crystal	space group	theory	stiffness matrix element C44 [GPa]	stiffness matrix element C55 [GPa]	stiffness matrix element C66 [GPa]	stiffness matrix element C15 [GPa]	stiffness matrix element C25 [GPa]	stiffness matrix element C35 [GPa]
FeNbTe2	P21/c	r2SCAN+rVV10	43.3	15.2	1.2	-0.4	1.8	-2.1